Computed values

According to HSE06 on r²SCAN+rVV10 geometries, a free-standing (110) film of 8 cation layers cut from polar orthorhombic (Pca21) Hf0.5Zr0.5O2 (polar axis c, Hf and Zr in alternate planes, with 1 × (3 O replaced by 2 N) on each face per 37 Å² cell) (remark: not checked against measurements; the k-mesh can miss a band edge) has an ionisation energy on the higher-vacuum-level side of 5.84 eV, an ionization energy of the surface with the lower vacuum level of 5.46 eV, an electron affinity χ on the side with the higher vacuum level of 1.50 eV, an electron affinity E<sub>ea</sub> of the termination with the lower vacuum energy of 1.13 eV and a theoretical energy gap (counting any surface states) of 4.33 eV.
According to r²SCAN+rVV10, a freestanding (101)-oriented tetragonal ZrO<sub>2</sub> (P42/nmc) thin film with a thickness of 5 cation layers (indices for (a, b, c) = (3.6, 3.6, 5.2) Å, substitutional NH on O sites, 2 per 45 Å² on each side) (remark: not checked against measurements; sensitive to the arrangement of H; the k-mesh can miss a band edge) has a mean IE of the two faces of 5.51 eV, a χ (mean of both faces) of 2.02 eV and a theoretical energy gap (counting any surface states) of 3.49 eV.
At the r²SCAN+rVV10 level, a slab model of the antipolar orthorhombic Pbca HfO<sub>2</sub> (010) surface (free-standing, 6 cation layers) (10.0 × 5.2 × 5.0 Å cell setting, +3% equibiaxial strain, adsorbate-free) (remark: the same calculation in HSE06 missed its lab check; the k-mesh can miss a band edge) shows a mean bulk-based ionization potential (IP) of the top and bottom surfaces of 8.43 eV.